Compound; Symmetry; Theory; Result
tetragonal InNbTi₂; P4₂/mmc; r2SCAN+rVV10; "density 6.98 g/cm³; energy above competing phases 73 meV/atom; cohesive energy 4.95 eV/atom; states at Fermi level 1.19 per eV per atom"
PbSn2GeS4; Cm; r2SCAN; "density 5.14 g/cm³; cohesive energy 3.58 eV/atom"
Na3Al2O4F; R-3m; r2SCAN; "density 3.52 g/cm³; energy above competing phases 48 meV/atom; cohesive energy 5.06 eV/atom"
orthorhombic AgCs₃Te₂; Cmcm; r2SCAN; "density 4.50 g/cm³; energy above competing phases 39 meV/atom; cohesive energy 2.55 eV/atom"
LuZrIr2; Fm-3m; r2SCAN; "density 14.78 g/cm³; energy above competing phases 61 meV/atom; states at Fermi level 0.78 per eV per atom"
trigonal As₂CaO₆; P3̄1m; r2SCAN; "density 4.58 g/cm³; energy above competing phases -86 meV/atom; cohesive energy 4.67 eV/atom"
orthorhombic Li₄O₄Ti; Cmcm; r2SCAN+rVV10; "density 2.64 g/cm³; energy above competing phases 4 meV/atom; cohesive energy 5.14 eV/atom"
rhombohedral GaIr₃La₂; R3̄m; r2SCAN; "density 13.36 g/cm³; energy above competing phases 16 meV/atom; cohesive energy 6.15 eV/atom; states at Fermi level 0.39 per eV per atom"
monoclinic MgZn₁₂; C2/m; r2SCAN; "density 6.86 g/cm³; energy above competing phases 51 meV/atom; cohesive energy 1.48 eV/atom; states at Fermi level 0.25 per eV per atom"
Na7Sn2I11; C2/m; r2SCAN; "density 3.96 g/cm³; energy above competing phases 20 meV/atom; cohesive energy 2.57 eV/atom"
orthorhombic CaLiSi₂; Pnma; r2SCAN+rVV10; "density 2.15 g/cm³; energy above competing phases -14 meV/atom; cohesive energy 3.83 eV/atom; states at Fermi level 0.34 per eV per atom"
trigonal GaGe₂Te; P3̄m1; r2SCAN+D4; "density 5.37 g/cm³; energy above competing phases 0 meV/atom"